Computed values

pristine (1̄11) facet of m-HfO₂, N atom (in C6H4N3; bonded to 2 N, and to Hf of the surface) of reacted benzotriazole (split into C6H4N3 (on Hf) and H (on O)), 0.76 nm⁻² coverage by r2SCAN+rVV10 (remark: other products may be lower) => lower end of the N–N bond-length range 1.30 Å, longest N–N bond length 1.37 Å, N–Hf(surf) bond length 2.35 Å, vertical distance above the highest heavy atom of the adsorbate-free surface 1.1 Å